Computed values

Formula; Space group; Method; Heat of formation [eV/atom]
Mg6ScS8; Fm-3m; DFT (r2SCAN); -1.6
PrAu2Al2; P4/nmm; DFT (r2SCAN); -0.8
Ca3Ag8In; R3m; DFT (r2SCAN); -0.2
Mn2Ru; Cmcm; DFT (r2SCAN); -0.1
TlBe2CrF8; R-3; r2SCAN+U; -3.1
LaAg3F12; R-3c; DFT (r2SCAN); -2.0
LaPdAu3; P2_1/m; DFT (r2SCAN); -0.6
Ta3Ni4Si4; Immm; DFT (r2SCAN); -0.6
TiPdAgIn; F-43m; DFT (r2SCAN); -0.3
C8H18I4Si2; P-1; r2SCAN+rVV10; -0.2
C10H10Fe2O6Se2Sn; P-1; r2SCAN+rVV10; -0.3
Cs3ThU2O9; P3m1; r2SCAN+U; -3.1
ZrNiSi; Pnma; DFT (r2SCAN); -0.9
Y3Mg3CuGe2; P-62m; DFT (r2SCAN); -0.6
CsInAl2Br8; R-3; r2SCAN+rVV10; -1.4
RbK2AcF6; C2/m; DFT (r2SCAN); -3.5
Cs3InGa8; I-4m2; DFT (r2SCAN); -0.2
Nb2In; I4/mmm; DFT (r2SCAN); -0.1
CuAuZn2; P4/mmm; DFT (r2SCAN); -0.2
TlGaOSe; Pca21; r2SCAN+rVV10; -1.2
Cs2HgU3S8; Cm; r2SCAN+rVV10; -1.5
SrCa2VCl8; P2/m; r2SCAN+U+rVV10; -2.4
Ba2MnGaS5; Cmc2_1; r2SCAN+rVV10; -1.6
C16H13BF2O3; P-1; r2SCAN+rVV10; -0.4
Cs2K3NaBr6; C2/m; r2SCAN+rVV10; -1.9
Ag3Zn3In; P6_3/m; DFT (r2SCAN); 0.0
La2Ge3Si; Fmmm; DFT (r2SCAN); -0.7
Pd2Au3In2; C2/m; DFT (r2SCAN); -0.3
PuHfF6; Fm-3m; DFT (r2SCAN); -3.8
Y2MnNi3As4; P-4m2; DFT (r2SCAN); -0.8
NbCuGa; I4/mmm; DFT (r2SCAN); -0.3
Y5Cu4In; P4/mmm; DFT (r2SCAN); -0.3